DFT results

crystal, symmetry, method, remark, bulk over shear modulus, longitudinal sound speed [km/s], transverse sound speed [km/s], mean sound speed [km/s], Debye temperature [K], minimum lattice thermal conductivity [W/(m K)]
AlMn2Pd8, C2/m, DFT-r2SCAN, "metallic, and in good metals electrons carry most of the heat", 3.09, 4.82, 2.29, 2.58, 313, 0.87